| compound | case | functional | remark | result |
|---|---|---|---|---|
| CH<sub>3</sub>CH<sub>2</sub>CH<sub>3</sub>(ads) → CH<sub>3</sub>CHCH<sub>3</sub>(ads) + H(ads) on Si-terminated NiSi<sub>2</sub>(111) | - | harmonic transition-state theory on r²SCAN+rVV10//rev-vdW-DF2 | the same calculation in rev-vdW-DF2 missed its lab check on barriers | decadic logarithm of the forward rate coefficient in s⁻¹ at 200 °C -1.8; decadic logarithm of the forward rate coefficient in s⁻¹ at 300 °C 0.6; decadic logarithm of the forward rate coefficient in s⁻¹ at 400 °C 2.3; lg(k<sub>rev</sub>/s⁻¹) at 300 °C, site-normalised, unit coverages -3.9; log10 of the reactive sticking probability at 300 °C -12.3 |
| reactant complex (RC) for the ligand-exchange reaction MoOF<sub>4</sub> + AlH<sub>3</sub> → MoH(O)F<sub>3</sub> + AlH<sub>2</sub>F in the gas phase | singlet | ωB97M-V//ωB97X-D3(BJ) | not checked against measurements | H − H(separated reactants) at 298 K -51.3 kJ/mol |